Crystal	Symmetry	Case	Method	Remark	Result	observed
anatase TiO2 supercell of 8 formula units with 1 Ti replaced by Pb and 2 H added interstitially	-	minimum-energy configuration among those examined, symmetry P2, at zero applied stress, ideal anatase axes ordered a ≤ b	GGA-PBEsol	not checked against measurements	a 3.746 Å; lattice parameter b 3.746 Å; lattice parameter c 10.711 Å; V/f.u. 37.57 Å3; largest departure of a unit-cell angle from 90° 1.1 deg	-
wurtzite AlN:Zr with 6.25% cation-site substitution and 2.08% of cation sites vacant for charge compensation	-	(0001) film, -1% biaxial strain, one Al44Zr3N48 SQS	r2SCAN+rVV10	not checked against measurements	lattice constant a 3.117 Å; lattice constant c 4.991 Å	-
polar orthorhombic HfO2 (space group Pca2_1) with 6.25% of the cations replaced by Al and 6.25% by Nb	-	(001) film, -2% biaxial strain, one Hf28Al2Nb2O64 SQS	DFT-LDA	not checked against measurements	lattice constant a 5.075 Å; lattice constant b 4.842 Å; lattice constant c 5.045 Å	-
wurtzite Al0.75Sc0.25N with 8.33% Mg and 8.33% Si on the cation sublattice	-	no applied stress, one SQS realization with cell contents Al28Sc12Si4Mg4N48	r2SCAN+rVV10	not checked against measurements	lattice constant a 3.230 Å; lattice constant c 4.987 Å	-
GaN:Mg,O (layered hexagonal, planarity enforced, Mg = 4.17% of cations, O = 4.17% of anions)	-	no applied stress, one SQS realization with cell contents Ga46Mg2N46O2	DFT-LDA	not checked against measurements	lattice constant a 3.288 Å; lattice constant c 4.648 Å	-
rutile TiO2 with 2 Al_Ti and 1 V_O per 16-f.u. cell	-	lowest-energy configuration found, (110) film under 0% biaxial strain, space group Cm, ideal rutile axes with a ≤ b	GGA-PBEsol	not checked against measurements; for one orientation of the dopants	a 4.580 Å; lattice parameter b 4.580 Å; lattice parameter c 2.933 Å; V/f.u. 30.76 Å3; largest departure of a unit-cell angle from 90° 1.1 deg	-
wurtzite AlN with 8.33% Er on the cation sublattice	-	no applied stress, one SQS realization with cell contents Al44Er4N48	GGA-PBEsol	not checked against measurements	lattice constant a 3.171 Å; lattice constant c 5.023 Å	-
Ruddlesden-Popper phase Ca3Zr2O7	-	sp. gr. Cmc21, zero external stress, indexed on the ideal Ruddlesden-Popper cell, b ≥ a	GGA-PBEsol	-	a 4.023 Å; lattice parameter b 4.023 Å; lattice parameter c 19.691 Å; V/f.u. 159.29 Å3	-
w-ZnO with 2.08% Se on the anion sublattice	-	Zn48O47Se periodic cell, no epitaxial constraint, relaxed lattice	r2SCAN+rVV10	not checked against measurements	lattice constant a 3.239 Å; lattice constant c 5.221 Å	-
wurtzite Al0.67Sc0.33N with Ga on 8.33% of the cation sites	-	(0001) film at 0% biaxial strain, one quasi-random Al28Sc16Ga4N48 cell	GGA-PBEsol	not checked against measurements	lattice constant a 3.271 Å; lattice constant c 5.006 Å	-
wurtzite GaN with compensating vacancies on 4.17% of the cation sites and compensating vacancies on 4.17% of the N sites	-	stress-free, Ga46N46 cell	HSE	-	lattice constant a 3.198 Å; lattice constant c 5.205 Å	-
RbCu4Se3	P4/mmm	-	r²SCAN	-	a 4.013 Å; lattice parameter c 9.996 Å	-
GaP	#216	-	r²SCAN	-	a 5.452 Å	a = 5.45 Å (zincblende, table headed low temperature)
HfO2 (polar orthorhombic Pca2₁) doped with Be on 3.12% of the cation sublattice and charge-balanced by vacancies on 1.56% of O sites	-	(001) film, 0% biaxial strain, one Hf31BeO63 SQS	r²SCAN	not checked against measurements	lattice constant a 5.248 Å; lattice constant b 5.045 Å; lattice constant c 5.050 Å	-
zinc-blende-type AlN alloyed with Sc at a cation fraction of 27.1%	-	no applied stress, one SQS realization with cell contents Al35Sc13N48	DFT-LDA	-	lattice constant a 4.467 Å	-
rock salt AlN with Lu on 4.17% of the cation sites	-	stress-free, one quasi-random Al46Lu2N48 cell	r2SCAN+rVV10	not checked against measurements	lattice constant a 4.075 Å	-